First-principles data

With PBEsol ΔSCF on r2SCAN+rVV10 geometries, we obtain for a surface Mo atom (bonded to 10 Mo, and to 2 C of the adsorbate; level with the adsorbate-free surface's top heavy atom; one of 3 alike) beside intact adsorbed Ru(acac)3 on bare Mo(110) (coverage 0.65 per nm²) (remark: its lab check passed, but had no case like this; partly dissociated, with a bond stretched by over 18%; at best metastable, as a reacted form is lower) a Mo 3d5/2 binding energy (referenced to the Fermi level, calibrated to one measured line) of 227.66 eV and a ΔBE(Mo 3d5/2) vs. the substrate peak of -0.24 eV.

With r2SCAN ΔSCF on r2SCAN+rVV10 geometries, we obtain for a Mo atom (in ClMoO2; bonded to 2 O and Cl, and to Ag of the surface) of the adsorbed product of the step MoO2Cl2 → MoO2Cl* + Cl* on bare Ag(111) (coverage 0.87 per nm²) (remark: its lab check passed, but had no case like this; its calibration, in a metal, may not carry over; the product may have lower forms; less sure for a transition metal in a compound) a Mo 3d5/2 binding energy (referenced to the Fermi level, calibrated to one measured line) of 229.67 eV.